Calculations on Y2InGa2N5 (I4mm) with r²SCAN+rVV10 yield a m_e* of 0.29 m₀.
With r²SCAN+D3(BJ), we obtain for Ti2Pt3S4Se6 (P3m1) (at 8 GPa) a V/N of 18.1 Å^3/atom.
Calculations on CaHgGe (Pnma) with PET-MAD-S 1.6 (machine-learned potential) yield a K_0 of 53 GPa.
With HSE, we obtain for R-diniobium pentoxide (+1.2% uniaxial strain along [001]) (remark: doubtful: two programs disagree under PBEsol) a maximum first-shell Nb–neighbour separation r_max of 2.260 Å.
Calculations on MoIrNi (P21/m) (-0.5% biaxial strain in the (001) plane) with HSE yield a computed energy gap of 0.00 eV.
Calculations on Nb5Mo (P-3m1) with GGA-PBEsol yield an average DOS within approximately ±0.2 eV of the Fermi level of 1.242 states/eV per atom.
Calculations on In2AgP (Cmcm) with LDA yield a V/N of 20.7 Å^3/atom.
Calculations on K2SCl4Br2 (I4/mmm) with HLE16 yield a computed smallest direct gap of 2.353 eV.